Simulation summary

formula & space group & theory & photon energy at which the direct absorption coefficient reaches 1 μm⁻¹ [eV] & computed absorption onset relative to the band gap [eV] & photon energy at which the direct absorption coefficient reaches 10 μm⁻¹ [eV] & 589 nm absorption coefficient due to k-conserving transitions [per μm] & ideal solar conversion efficiency of a 0.5 micron thick PV cell without phonon-assisted absorption [%] \\
\hline
C18H16N4O2S & P1 & r²SCAN+rVV10 shifted to the HSE06 gap & 4.03 & 0.05 & 4.06 & 0.00 & 0.0 \\